Compound; Case; Functional; Remark; Segregation-induced change in GB specific resistance [fΩ m²]; ASR (area-specific resistance) [fΩ m²]; Average electron reflection coefficient [%]; G/A (Landauer) [×10¹⁵ S/m²]
Zn-decorated Σ9 (221)[1-10] symmetric tilt grain boundary in fcc Rh; substitutional at Rh site, 1.15 solute atoms/nm²; r²SCAN + Landauer transport; "this method missed its lab check on pure metals' clean boundaries; may not be converged"; 0.045; 0.449; 50.4; 1.121
Ru-decorated Σ9 (114)[1-10] symmetric tilt grain boundary in fcc Ir; substitutional at Ir site, 3.19 solute atoms/nm²; LAK + Landauer transport; "the same calculation in r2SCAN missed its lab check on pure metals' clean boundaries; a lower structure may exist; the solute hardly binds there; the solute's site lies off the boundary plane; may not be converged"; 0.012; 0.582; 54.0; 0.9289
Sn at the Σ7 (0001) twist grain boundary in hcp Ru; substituting for Ru, 0.75 solute atoms per nm²; LAK + Landauer transport; "the same calculation in r2SCAN missed its lab check on pure metals' clean boundaries; may not be converged"; 0.061; 0.695; 54.0; 0.7781
Ru at the Σ3 (112)[1-10] symmetric tilt grain boundary (coherent twin) in bcc W; substituting for W, 8.13 solute atoms per nm²; r²SCAN + Landauer transport; "this method missed its lab check on pure metals' clean boundaries; the solute changed the boundary's structure; the functionals differ widely on the added resistance; may not be converged"; 0.276; 1.27; 51.6; 0.4060